DFT results

## SrMg2H6 (P4/mmm), neutral H vacancy (site 3 of 3), 72-atom cell
HSE06 results
calculated widest gap near the Fermi level: 1.703 eV
calculated gap between filled and empty levels: 1.437 eV
net spin moment of the cell: 1 μB
largest spin moment on one atom: 0.033 μB

## tetragonal InGa4As5 (I-4m2, #119)
r²SCAN results
calculated widest gap near the Fermi level: 0.648 eV
calculated gap between filled and empty levels: 0.648 eV
experiment: Ga0.8In0.2As (alloy, F-43m): band gap 1.13 eV (film, 300 K, direct, epitaxial single crystal on (100) GaAs, n = 1e17 to 1e18 cm-3, electroreflectance)

## monoclinic Ti3Si5C8 (Pm, #6), neutral carbon vacancy (site 6 of 8), 32-atom cell
HSE06 results
remark: doubtful: the moment doesn't fit the electron count, so bands are partly filled on this k-mesh
calculated widest gap near the Fermi level: 0.698 eV
calculated gap between filled and empty levels: 0.000 eV
net spin moment of the cell: 1.5 μB
largest spin moment on one atom: 0.347 μB

## LiFeO3 (P1), Co substituting for Fe (site 2 of 2), 1 in 6
HISS results
remark: not the ground state
calculated widest gap near the Fermi level: 2.096 eV
calculated gap between filled and empty levels: 2.096 eV
net spin moment of the cell: 17 μB
largest spin moment on one atom: 2.763 μB

## tetragonal SrHfO3 (I4/mcm, #140), potassium substituting for strontium, 1 in 6
HSE06 results
calculated widest gap near the Fermi level: 5.377 eV
calculated gap between filled and empty levels: 0.000 eV
net spin moment of the cell: 1 μB
largest spin moment on one atom: 0.110 μB
experiment: undoped SrHfO3 (cubic perovskite, Pm-3m): band gap 6.1 eV

## monoclinic Ba3SSe2 (C2/c, #15), neutral selenium vacancy (site 1 of 2), 36-atom cell
PBE0 results
remark: doubtful: a hybrid seldom loses a moment, so this one has probably kept a false state from its start
calculated widest gap near the Fermi level: 2.792 eV
net spin moment of the cell: 0.000 μB
largest spin moment on one atom: 0.000 μB

## NaCrSe2 (R3m)
DD-r2SCANH results
calculated widest gap near the Fermi level: 1.333 eV
calculated gap between filled and empty levels: 1.333 eV
largest spin moment on one atom: 3.219 μB
experiment: NaCrSe2 (R-3m): ordered moment 2.3 μB (for Cr, neutron diffraction)

## hexagonal Cs4Rb2SbBi (P-6m2, #187), potassium substituting for cesium (next to 1 Bi, 4 Cs, 3 Rb and 3 Sb), 1 in 16
Hartree-Fock results
calculated widest gap near the Fermi level: 4.706 eV
calculated gap between filled and empty levels: 4.706 eV